Computed values

1. HfO2 (Pca21), La on Hf's site, charge +2, spin 3/2, about C1 symmetry, nucleus: O with 1 O at 2.08 Å, 2 Hf at 2.09 to 2.11 Å and 1 La at 2.31 Å, 5.19 Å from the atom with the most spin: r²SCAN on HSE06 geometries (remark: a lower, rearranged state exists; the ground state is unsure; the defect's images may have set the spin's place; the electron may be partly the host's own; in a test radical the isotropic part was over 25% off the all-electron value) isotropic ¹⁷O hyperfine coupling a -27.1 MHz, axial ¹⁷O hyperfine coupling b (A∥ = a + 2b) -26.9 MHz
2. monoclinic zirconium dioxide, fluorine–scandium complex (F(O)–Sc(Zr)), charge +1, spin 1/2, on the O site with 3 Zr at a mean 2.09 Å, about C1 symmetry, nucleus: O with 3 Zr at 2.04 to 2.22 Å, 2.69 Å from the atom with the most spin: DD-PBE0 on HSE06 geometries isotropic ¹⁷O hyperfine coupling a -11.2 MHz, axial ¹⁷O hyperfine coupling b (A∥ = a + 2b) -12.1 MHz, quadrupole coupling eQVzz/h of ¹⁷O -1.69 MHz, net spin on the atom (in its Voronoi cell) 0.070 electrons